DFT results

Q: What does r2SCAN meta-GGA give for hexagonal NaNbSeS (P63mc, hexagonal) (at 300 K)?
A: The phonon frequency below which 50% of the heat is carried is 92 cm-1 and the phonon frequency below which 90% of the heat is carried is 147 cm-1.

Q: What does r2SCAN meta-GGA give for trigonal Pt2Al3 (P-3m1, trigonal) (at 600 K)?
A: The phonon frequency below which 50% of the heat is carried is 56 cm-1 and the phonon frequency below which 90% of the heat is carried is 111 cm-1.

Task: estimate the r2SCAN meta-GGA result for Ba2Sc2O5 (Ima2) (at 600 K).
Answer: phonon frequency below which 50% of the heat is carried 46 cm-1 and phonon frequency below which 90% of the heat is carried 362 cm-1

Task: estimate the r2SCAN meta-GGA result for chalcopyrite BeSiP2 (at 300 K).
Answer: phonon frequency below which 50% of the heat is carried 84 cm-1 and phonon frequency below which 90% of the heat is carried 203 cm-1

Q: What does r2SCAN+rVV10 give for tetragonal ZnIn2SnSb4 (I-42m, tetragonal) (at 600 K)?
A: The phonon frequency below which 50% of the heat is carried is 29 cm-1 and the phonon frequency below which 90% of the heat is carried is 75 cm-1.

Q: What does r2SCAN meta-GGA give for trigonal Cs2Al2Sb2O7 (P-3m1, trigonal) (at 300 K)?
A: The phonon frequency below which 50% of the heat is carried is 45 cm-1 and the phonon frequency below which 90% of the heat is carried is 181 cm-1.

Task: estimate the r2SCAN meta-GGA result for wollastonite (CaSiO3) (P-1) (at 300 K).
Answer: phonon frequency below which 50% of the heat is carried 71 cm-1 and phonon frequency below which 90% of the heat is carried 218 cm-1

Q: What does r2SCAN meta-GGA give for tetragonal Cu2ZnSnS4 (I-42m, tetragonal) (at 600 K)?
A: The phonon frequency below which 50% of the heat is carried is 38 cm-1 and the phonon frequency below which 90% of the heat is carried is 82 cm-1.

Q: What does r2SCAN meta-GGA give for monoclinic SrTeO3 (P21/c, monoclinic) (at 300 K)?
A: The phonon frequency below which 50% of the heat is carried is 41 cm-1 and the phonon frequency below which 90% of the heat is carried is 117 cm-1.

Task: estimate the r2SCAN+U result for MnSi(BO3)2 (R-3) (at 600 K).
Answer: phonon frequency below which 50% of the heat is carried 123 cm-1 and phonon frequency below which 90% of the heat is carried 467 cm-1

Q: What does r2SCAN meta-GGA give for orthorhombic AgMnCrS4 (Imma, orthorhombic) (at 600 K)?
A: The phonon frequency below which 50% of the heat is carried is 47 cm-1 and the phonon frequency below which 90% of the heat is carried is 167 cm-1.

Task: estimate the r2SCAN meta-GGA result for CrB-type NbB (at 600 K).
Answer: phonon frequency below which 50% of the heat is carried 175 cm-1 and phonon frequency below which 90% of the heat is carried 211 cm-1